According to r²SCAN, a substitutional chromium atom in diamond cubic Si has a nearest-neighbour distance dNN of Cr (neighbour: Si), charge 0 of 2.40 Å, a Cr dopant offset from the lattice site at q = 0 of 0.14 Å, a nearest-neighbour distance dNN of Cr (neighbour: Si), charge -1 of 2.39 Å and a Cr dopant offset from the lattice site at q = -1 of 0.07 Å.